Calculated properties

The initial uptake of Hf(NO3)4 after the inhibitor butanethiol (100 Pa; a full layer wherever it stays) on bare copper(111) versus amorphous SiO2, OH coverage 4.1 nm⁻² (precursor at 10 Pa) was studied in transition-state theory on r2SCAN+rVV10 (no better than guessing on published processes) (remark: this method missed its lab check on sticking probabilities; first steps on ideal surfaces, not a film's selectivity; one patch of a glass that a learned potential made; the limits are for a further step that takes 1 s or no time; the slab has a lower form; this approach missed its lab check on selectivity; uptake on Cu(111) may be too high), where its lower limit of log10 of the uptake rate on Cu(111) over that on SiO2 (150 °C) equals -31.1 and its upper limit of log10 of the uptake rate on Cu(111) over that on SiO2 (150 °C) equals -29.4.